Computed values

## α-cristobalite SiO₂(101) slab bearing 4.9 single silanols (≡Si-OH) per square nanometer of surface, band of the O-H stretch of weakly hydrogen-bonded OH bonded to Si (the higher in wavenumber of 2 such; 2 modes per cell) at the reacting site before the step O-H* + Hf(MeCp)2Me(OMe) → O-Hf(MeCp)Me(OMe)* + MeCpH, 1.6 nm² cell
r2SCAN+rVV10 results
remark: such values missed their lab check in r2SCAN+rVV10
intensity-weighted centroid of the harmonic frequencies: 3773 1/cm
harmonic wavenumber with deuterium substituted for hydrogen: 2747 1/cm